{"formula": "amorphous indium gallium oxide with an atomic In:Ga ratio of 1:2", "case": "O atom (bonded to 1 In and 2 Ga; 2.95 Å from the defect) (the higher in shift of 2 such) at an O vacancy holding one H (charge +1; as H on metal; the missing O was bonded to 2 In and 1 Ga; nearest metals Ga at 1.9 Å, In at 2.7 Å, Ga at 3.0 Å, Ga at 3.2 Å and In at 3.2 Å)", "xc": "r2SCAN", "remark": "not checked against measurements; a learned potential made the glass; without the cell's charged background, about 0.2 eV higher per unit of positive charge; with the core hole its sign may differ", "initial-state O 1s binding-energy shift (relative to its element's mean in the defect-free film) [eV]": 0.29, "initial-state O 1s binding-energy shift (relative to the same atom without the defect) [eV]": -0.04}
{"formula": "amorphous In-Ga-Zn-O (In:Ga:Zn = 1:4:1)", "case": "O atom (bonded to 3 Ga; 2.56 Å from the defect) at an O vacancy (charge +2; the missing O was bonded to 2 Ga and 1 Zn; nearest metals Ga at 2.1 Å, Ga at 2.4 Å, Ga at 2.8 Å, Ga at 3.0 Å and Zn at 3.2 Å)", "xc": "r2SCAN", "remark": "not checked against measurements; a learned potential made the glass; without the cell's charged background, about 0.2 eV higher per unit of positive charge; with the core hole its sign may differ", "initial-state O 1s binding-energy shift (relative to its element's mean in the defect-free film) [eV]": 0.30, "initial-state O 1s binding-energy shift (relative to the same atom without the defect) [eV]": 0.32}
{"formula": "amorphous In-Ga-Zn-O (In:Ga:Zn = 2:3:1)", "case": "O atom (of a hydroxyl; neighbours Ga at 1.87 Å (which has 4 O), Ga at 2.26 Å (5 O), In at 2.32 Å (6 O); H at 0.993 Å; 0.99 Å from the defect) at interstitial H (charge +1; as a hydroxyl; nearest metals Zn at 2.3 Å, Zn at 2.4 Å, Ga at 2.4 Å, Ga at 2.5 Å and In at 3.0 Å)", "xc": "r2SCAN", "remark": "not checked against measurements; a learned potential made the glass; without the cell's charged background, about 0.2 eV higher per unit of positive charge; with the core hole its sign may differ", "initial-state O 1s binding-energy shift (relative to its element's mean in the defect-free film) [eV]": 0.77, "initial-state O 1s binding-energy shift (relative to the same atom without the defect) [eV]": 1.33}
{"formula": "amorphous indium gallium oxide with an atomic In:Ga ratio of 2:1", "case": "O atom (neighbours In at 2.05 Å (which has 5 O), In at 2.06 Å (5 O), In at 2.16 Å (6 O); 2.6 Å from the defect) at an O vacancy (charge +2; the missing O was bonded to 4 In; nearest metals In at 2.3 Å, In at 2.4 Å, In at 2.5 Å, In at 2.8 Å and In at 3.0 Å)", "xc": "r2SCAN", "remark": "not checked against measurements; a learned potential made the glass; without the cell's charged background, about 0.2 eV higher per unit of positive charge; with the core hole its sign may differ", "initial-state O 1s binding-energy shift (relative to its element's mean in the defect-free film) [eV]": 0.76, "initial-state O 1s binding-energy shift (relative to the same atom without the defect) [eV]": 0.64}
{"formula": "amorphous In-Ga-Zn-O (In:Ga:Zn = 3:1:1)", "case": "O atom (bonded to 2 In and 2 Ga; 3.38 Å from the defect) at an O vacancy with one H 3.6 Å away (charge -1; as H on metal; the missing O was bonded to 3 In; the metals nearest to the vacant site are Ga at 1.7 Å, In at 1.7 Å, In at 2.3 Å, In at 3.1 Å and In at 3.1 Å)", "xc": "r2SCAN", "remark": "not checked against measurements; a learned potential made the glass; it may ionize in a larger cell; metals trap two of the electrons, and in HSE06 such forms are almost never as stable as charge +1; without the cell's charged background, about 0.2 eV higher per unit of positive charge; with the core hole its sign may differ", "initial-state O 1s binding-energy shift (relative to its element's mean in the defect-free film) [eV]": 0.30, "initial-state O 1s binding-energy shift (relative to the same atom without the defect) [eV]": 0.04}
{"formula": "amorphous In-Ga-Zn-O (In:Ga:Zn = 10:1:1)", "case": "O atom (bonded to 4 In; 3.62 Å from the defect) at an O vacancy holding one H (charge +1; as H on metal; the missing O was bonded to 3 In and 1 Ga; nearest metals Ga at 1.9 Å, In at 2.3 Å, In at 2.5 Å, In at 2.8 Å and In at 3.5 Å)", "xc": "r2SCAN", "remark": "not checked against measurements; a learned potential made the glass; without the cell's charged background, about 0.2 eV higher per unit of positive charge; with the core hole its sign may differ", "initial-state O 1s binding-energy shift (relative to its element's mean in the defect-free film) [eV]": 0.39, "initial-state O 1s binding-energy shift (relative to the same atom without the defect) [eV]": 0.07}
{"formula": "amorphous In-Ga-Zn-O (In:Ga:Zn = 3:2:1)", "case": "O atom (bonded to 4 In; 2.68 Å from the defect) at an O vacancy with one H 2.8 Å away (charge -1; as H on metal; the missing O was bonded to 4 In; the metals nearest to the vacant site are In at 1.7 Å, In at 2.0 Å, In at 2.2 Å, In at 2.4 Å and Ga at 3.4 Å)", "xc": "r2SCAN", "remark": "not checked against measurements; a learned potential made the glass; it may ionize in a larger cell; metals trap two of the electrons, and in HSE06 such forms are almost never as stable as charge +1; without the cell's charged background, about 0.2 eV higher per unit of positive charge; with the core hole its sign may differ", "initial-state O 1s binding-energy shift (relative to its element's mean in the defect-free film) [eV]": -0.23, "initial-state O 1s binding-energy shift (relative to the same atom without the defect) [eV]": 0.20}
{"formula": "amorphous In2O3", "case": "O atom (neighbours In at 2.09 Å (which has 5 O), In at 2.15 Å (5 O), In at 2.19 Å (5 O), In at 2.31 Å (6 O)), defect-free, quenched sample 7", "xc": "r2SCAN", "remark": "not checked against measurements; a learned potential made the glass", "initial-state O 1s binding-energy shift (relative to its element's mean in the defect-free film) [eV]": 0.08}
{"formula": "amorphous gallium zinc oxide with an atomic Ga:Zn ratio of 1:2", "case": "O atom (bonded to 4 Zn; 3.43 Å from the defect) at interstitial H (charge +1; as a hydroxyl; nearest metals Ga at 2.4 Å, Zn at 2.4 Å, Zn at 2.5 Å, Zn at 2.9 Å and Zn at 3.0 Å)", "xc": "r2SCAN", "remark": "not checked against measurements; a learned potential made the glass; includes a lasting rearrangement of the glass; without the cell's charged background, about 0.2 eV higher per unit of positive charge; with the core hole its sign may differ", "initial-state O 1s binding-energy shift (relative to its element's mean in the defect-free film) [eV]": -0.15, "initial-state O 1s binding-energy shift (relative to the same atom without the defect) [eV]": 0.04}
{"formula": "amorphous In-Ga-Zn-O (In:Ga:Zn = 2:1:3)", "case": "O atom (bonded to 1 In and 3 Zn; 3.86 Å from the defect) at interstitial H (charge -1; as a hydroxyl; nearest metals Zn at 2.6 Å, Zn at 2.6 Å, In at 2.6 Å, In at 2.8 Å and In at 2.8 Å)", "xc": "r2SCAN", "remark": "not checked against measurements; a learned potential made the glass; it may ionize in a larger cell; metals trap two of the electrons, and in HSE06 such forms are almost never as stable as charge +1; includes a lasting rearrangement of the glass; without the cell's charged background, about 0.2 eV higher per unit of positive charge; with the core hole its sign may differ", "initial-state O 1s binding-energy shift (relative to its element's mean in the defect-free film) [eV]": -0.17, "initial-state O 1s binding-energy shift (relative to the same atom without the defect) [eV]": 0.24}
{"formula": "low-density a-InGaZnO4 model with ρ = 5.24 g·cm⁻³", "case": "O atom (neighbours Ga at 1.84 Å (which has 4 O), Ga at 1.89 Å (4 O), Zn at 2.01 Å (5 O); 2.53 Å from the defect) at an O vacancy with one H 3.9 Å away (charge -1; as H on metal; the missing O was bonded to 2 In and 1 Ga; the metals nearest to the vacant site are In at 1.6 Å, In at 2.0 Å, In at 2.9 Å, In at 3.5 Å and Ga at 3.5 Å)", "xc": "r2SCAN", "remark": "not checked against measurements; a learned potential made the glass; metals trap two of the electrons, and in HSE06 such forms are almost never as stable as charge +1; without the cell's charged background, about 0.2 eV higher per unit of positive charge; with the core hole its sign may differ", "initial-state O 1s binding-energy shift (relative to its element's mean in the defect-free film) [eV]": 0.06, "initial-state O 1s binding-energy shift (relative to the same atom without the defect) [eV]": -0.81}
{"formula": "amorphous In-Ga-Zn oxide (In:Ga:Zn = 1:2:1)", "case": "O atom (bonded to 1 In, 2 Ga and 1 Zn; 3.31 Å from the defect) at an O vacancy (charge +2; the missing O was bonded to 1 In, 2 Ga and 1 Zn; nearest metals In at 2.2 Å, Ga at 2.3 Å, Ga at 2.3 Å, Zn at 2.4 Å and Ga at 3.2 Å)", "xc": "r2SCAN", "remark": "not checked against measurements; a learned potential made the glass; includes a lasting rearrangement of the glass; without the cell's charged background, about 0.2 eV higher per unit of positive charge; with the core hole its sign may differ", "initial-state O 1s binding-energy shift (relative to its element's mean in the defect-free film) [eV]": 0.57, "initial-state O 1s binding-energy shift (relative to the same atom without the defect) [eV]": 0.66}
{"formula": "amorphous In-Ga-Zn-O (In:Ga:Zn = 3:1:2)", "case": "O atom (bonded to 1 In, 1 Ga and 1 Zn; 2.51 Å from the defect) at interstitial H (charge +1; as a hydroxyl; nearest metals Zn at 2.4 Å, Zn at 2.5 Å, Zn at 2.7 Å, Zn at 2.8 Å and Ga at 3.1 Å)", "xc": "r2SCAN", "remark": "not checked against measurements; a learned potential made the glass; without the cell's charged background, about 0.2 eV higher per unit of positive charge; with the core hole its sign may differ", "initial-state O 1s binding-energy shift (relative to its element's mean in the defect-free film) [eV]": 0.15, "initial-state O 1s binding-energy shift (relative to the same atom without the defect) [eV]": 0.01}
{"formula": "amorphous indium zinc oxide with an atomic In:Zn ratio of 1:2", "case": "O atom (bonded to 1 In and 3 Zn; 2.78 Å from the defect) at an O vacancy holding two H (charge +2; as one H on metal and a hydroxyl; the missing O was bonded to 2 In and 2 Zn; nearest metals In at 2.1 Å, Zn at 2.1 Å, Zn at 2.4 Å, In at 2.8 Å and Zn at 3.0 Å)", "xc": "r2SCAN", "remark": "not checked against measurements; a learned potential made the glass; without the cell's charged background, about 0.2 eV higher per unit of positive charge; with the core hole its sign may differ", "initial-state O 1s binding-energy shift (relative to its element's mean in the defect-free film) [eV]": -0.02, "initial-state O 1s binding-energy shift (relative to the same atom without the defect) [eV]": 0.32}
{"formula": "amorphous In-Ga-Zn-O (In:Ga:Zn = 1:1:2)", "case": "O atom (bonded to 2 In and 1 Zn; 3.42 Å from the defect) at an O vacancy holding one H (charge +1; as H on metal; the missing O was bonded to 2 In and 2 Zn; nearest metals Zn at 1.7 Å, In at 2.2 Å, In at 2.5 Å, Zn at 2.7 Å and Ga at 3.2 Å)", "xc": "r2SCAN", "remark": "not checked against measurements; a learned potential made the glass; without the cell's charged background, about 0.2 eV higher per unit of positive charge; with the core hole its sign may differ", "initial-state O 1s binding-energy shift (relative to its element's mean in the defect-free film) [eV]": -0.26, "initial-state O 1s binding-energy shift (relative to the same atom without the defect) [eV]": 0.01}
{"formula": "amorphous indium zinc oxide with an atomic In:Zn ratio of 1:1", "case": "O atom (bonded to 2 In and 2 Zn; 3.40 Å from the defect) at an O vacancy with one H 2.2 Å away (charge -1; as H on metal; the missing O was bonded to 2 In and 1 Zn; the metals nearest to the vacant site are Zn at 1.7 Å, In at 1.7 Å, In at 1.9 Å, Zn at 3.1 Å and Zn at 3.5 Å)", "xc": "r2SCAN", "remark": "not checked against measurements; a learned potential made the glass; it may ionize in a larger cell; metals trap two of the electrons, and in HSE06 such forms are almost never as stable as charge +1; without the cell's charged background, about 0.2 eV higher per unit of positive charge; with the core hole its sign may differ", "initial-state O 1s binding-energy shift (relative to its element's mean in the defect-free film) [eV]": -0.08, "initial-state O 1s binding-energy shift (relative to the same atom without the defect) [eV]": -0.15}
{"formula": "amorphous indium zinc oxide with an atomic In:Zn ratio of 2:1", "case": "O atom (bonded to 3 In and 1 Zn; 2.79 Å from the defect) at an O vacancy with one H 2.7 Å away (charge -1; as H on metal; the missing O was bonded to 3 In and 1 Zn; the metals nearest to the vacant site are In at 1.5 Å, In at 2.1 Å, Zn at 2.2 Å, In at 2.4 Å and In at 3.7 Å)", "xc": "r2SCAN", "remark": "not checked against measurements; a learned potential made the glass; it may ionize in a larger cell; metals trap two of the electrons, and in HSE06 such forms are almost never as stable as charge +1; without the cell's charged background, about 0.2 eV higher per unit of positive charge; with the core hole its sign may differ", "initial-state O 1s binding-energy shift (relative to its element's mean in the defect-free film) [eV]": -0.29, "initial-state O 1s binding-energy shift (relative to the same atom without the defect) [eV]": -0.13}
{"formula": "amorphous In-Ga-Zn-O (In:Ga:Zn = 1:3:6)", "case": "O atom (bonded to 1 Ga and 3 Zn; 2.79 Å from the defect) at interstitial H (charge -1; as H on metal; nearest metals Zn at 1.6 Å, Zn at 1.8 Å, Zn at 2.6 Å, Ga at 2.9 Å and Ga at 3.4 Å)", "xc": "r2SCAN", "remark": "not checked against measurements; a learned potential made the glass; usually not the lowest form at this charge; includes a lasting rearrangement of the glass; without the cell's charged background, about 0.2 eV higher per unit of positive charge; with the core hole its sign may differ", "initial-state O 1s binding-energy shift (relative to its element's mean in the defect-free film) [eV]": -0.32, "initial-state O 1s binding-energy shift (relative to the same atom without the defect) [eV]": -0.12}
{"formula": "amorphous In-Ga oxide (In:Ga = 1:1)", "case": "O atom (bonded to 3 In; 3.12 Å from the defect) at an O vacancy holding one H (charge +1; as H on metal; the missing O was bonded to 2 In and 1 Ga; nearest metals Ga at 1.7 Å, In at 2.2 Å, In at 2.3 Å, In at 3.6 Å and In at 3.7 Å)", "xc": "r2SCAN", "remark": "not checked against measurements; a learned potential made the glass; without the cell's charged background, about 0.2 eV higher per unit of positive charge; with the core hole its sign may differ", "initial-state O 1s binding-energy shift (relative to its element's mean in the defect-free film) [eV]": -0.30, "initial-state O 1s binding-energy shift (relative to the same atom without the defect) [eV]": -0.01}
{"formula": "Ga2O3 (amorphous)", "case": "O atom (bonded to 3 Ga; 3.97 Å from the defect) (the higher in shift of 2 such) at an O vacancy holding one H (charge -1; as H on metal; the missing O was bonded to 3 Ga; nearest metals Ga at 1.7 Å, Ga at 1.9 Å, Ga at 2.1 Å, Ga at 3.1 Å and Ga at 3.3 Å)", "xc": "r2SCAN", "remark": "not checked against measurements; a learned potential made the glass; metals trap two of the electrons; includes a lasting rearrangement of the glass; without the cell's charged background, about 0.2 eV higher per unit of positive charge; with the core hole its sign may differ", "initial-state O 1s binding-energy shift (relative to its element's mean in the defect-free film) [eV]": 0.36, "initial-state O 1s binding-energy shift (relative to the same atom without the defect) [eV]": -0.14}
{"formula": "amorphous Ga-Zn oxide (Ga:Zn = 1:5)", "case": "O atom (bonded to 2 Ga and 1 Zn; 2.96 Å from the defect) at an O vacancy (charge 0; the missing O was bonded to 2 Ga and 1 Zn; nearest metals Ga at 1.5 Å, Ga at 1.5 Å, Zn at 2.1 Å, Zn at 3.0 Å and Zn at 3.4 Å)", "xc": "r2SCAN", "remark": "not checked against measurements; a learned potential made the glass; with the core hole its sign may differ", "initial-state O 1s binding-energy shift (relative to its element's mean in the defect-free film) [eV]": 0.13, "initial-state O 1s binding-energy shift (relative to the same atom without the defect) [eV]": -0.18}
{"formula": "amorphous gallium zinc oxide with an atomic Ga:Zn ratio of 5:1", "case": "O atom (bonded to 3 Ga; 3.81 Å from the defect) at an O vacancy (charge +2; the missing O was bonded to 3 Ga; nearest metals Ga at 2.3 Å, Ga at 2.3 Å, Ga at 2.9 Å, Ga at 3.0 Å and Zn at 3.3 Å)", "xc": "r2SCAN", "remark": "not checked against measurements; a learned potential made the glass; includes a lasting rearrangement of the glass; without the cell's charged background, about 0.2 eV higher per unit of positive charge; with the core hole its sign may differ", "initial-state O 1s binding-energy shift (relative to its element's mean in the defect-free film) [eV]": -0.04, "initial-state O 1s binding-energy shift (relative to the same atom without the defect) [eV]": -0.03}
{"formula": "amorphous indium zinc oxide with an atomic In:Zn ratio of 1:5", "case": "O atom (bonded to 1 In and 4 Zn; 1.79 Å from the defect) at an O vacancy holding two H (charge +2; as one H on metal and a hydroxyl; the missing O was bonded to 2 In and 2 Zn; nearest metals Zn at 1.8 Å, In at 2.4 Å, In at 2.4 Å, Zn at 2.8 Å and Zn at 3.6 Å)", "xc": "r2SCAN", "remark": "not checked against measurements; a learned potential made the glass; without the cell's charged background, about 0.2 eV higher per unit of positive charge; with the core hole its sign may differ", "initial-state O 1s binding-energy shift (relative to its element's mean in the defect-free film) [eV]": 0.28, "initial-state O 1s binding-energy shift (relative to the same atom without the defect) [eV]": 0.27}
{"formula": "amorphous In-Zn oxide (In:Zn = 5:1)", "case": "O atom (bonded to 4 In; 3.43 Å from the defect) at interstitial H (charge +1; as a hydroxyl; nearest metals In at 2.4 Å, In at 2.6 Å, Zn at 2.8 Å, In at 2.8 Å and In at 2.8 Å)", "xc": "r2SCAN", "remark": "not checked against measurements; a learned potential made the glass; without the cell's charged background, about 0.2 eV higher per unit of positive charge; with the core hole its sign may differ", "initial-state O 1s binding-energy shift (relative to its element's mean in the defect-free film) [eV]": 0.26, "initial-state O 1s binding-energy shift (relative to the same atom without the defect) [eV]": 0.08}
{"formula": "amorphous In-Ga oxide (In:Ga = 3:1)", "case": "O atom (bonded to 4 In; 3.55 Å from the defect) (the higher in shift of 2 such) at interstitial H (charge +1; as a hydroxyl; nearest metals In at 2.4 Å, In at 2.4 Å, In at 2.8 Å, In at 2.9 Å and In at 2.9 Å)", "xc": "r2SCAN", "remark": "not checked against measurements; a learned potential made the glass; without the cell's charged background, about 0.2 eV higher per unit of positive charge; with the core hole its sign may differ", "initial-state O 1s binding-energy shift (relative to its element's mean in the defect-free film) [eV]": 0.71, "initial-state O 1s binding-energy shift (relative to the same atom without the defect) [eV]": 0.21}
{"formula": "amorphous In-Ga-Zn-O (In:Ga:Zn = 2:1:2)", "case": "O atom (of a hydroxyl; neighbours Zn at 1.93 Å (which has 4 O), Zn at 1.96 Å (4 O); H at 0.985 Å; 0.99 Å from the defect) at interstitial H (charge -1; as a hydroxyl; nearest metals Zn at 2.4 Å, In at 2.5 Å, Zn at 2.6 Å, Zn at 3.0 Å and In at 3.0 Å)", "xc": "r2SCAN", "remark": "not checked against measurements; a learned potential made the glass; it may ionize in a larger cell; metals trap two of the electrons, and in HSE06 such forms are almost never as stable as charge +1; includes a lasting rearrangement of the glass; without the cell's charged background, about 0.2 eV higher per unit of positive charge; with the core hole its sign may differ", "initial-state O 1s binding-energy shift (relative to its element's mean in the defect-free film) [eV]": 0.32, "initial-state O 1s binding-energy shift (relative to the same atom without the defect) [eV]": 0.58}
{"formula": "amorphous In-Ga-Zn-O (In:Ga:Zn = 5:1:6)", "case": "O atom (bonded to 3 In and 1 Zn; 3.51 Å from the defect) at interstitial H (charge +1; as a hydroxyl; nearest metals In at 2.5 Å, In at 2.6 Å, In at 2.7 Å, Ga at 2.7 Å and Zn at 3.0 Å)", "xc": "r2SCAN", "remark": "not checked against measurements; a learned potential made the glass; without the cell's charged background, about 0.2 eV higher per unit of positive charge; with the core hole its sign may differ", "initial-state O 1s binding-energy shift (relative to its element's mean in the defect-free film) [eV]": 0.02, "initial-state O 1s binding-energy shift (relative to the same atom without the defect) [eV]": 0.18}
{"formula": "amorphous indium gallium oxide with an atomic In:Ga ratio of 1:5", "case": "O atom (bonded to 1 In and 2 Ga; 3.97 Å from the defect) at interstitial H (charge +1; as a hydroxyl; nearest metals Ga at 2.4 Å, Ga at 2.6 Å, Ga at 2.9 Å, Ga at 2.9 Å and In at 3.1 Å)", "xc": "r2SCAN", "remark": "not checked against measurements; a learned potential made the glass; includes a lasting rearrangement of the glass; without the cell's charged background, about 0.2 eV higher per unit of positive charge; with the core hole its sign may differ", "initial-state O 1s binding-energy shift (relative to its element's mean in the defect-free film) [eV]": -0.27, "initial-state O 1s binding-energy shift (relative to the same atom without the defect) [eV]": 0.26}
{"formula": "amorphous gallium zinc oxide with an atomic Ga:Zn ratio of 2:1", "case": "O atom (bonded to 2 Ga and 2 Zn; 2.21 Å from the defect) at an O vacancy (charge +2; the missing O was bonded to 2 Ga and 2 Zn; nearest metals Ga at 2.1 Å, Ga at 2.3 Å, Zn at 2.4 Å, Zn at 2.7 Å and Ga at 3.6 Å)", "xc": "r2SCAN", "remark": "not checked against measurements; a learned potential made the glass; without the cell's charged background, about 0.2 eV higher per unit of positive charge; with the core hole its sign may differ", "initial-state O 1s binding-energy shift (relative to its element's mean in the defect-free film) [eV]": 0.11, "initial-state O 1s binding-energy shift (relative to the same atom without the defect) [eV]": 0.69}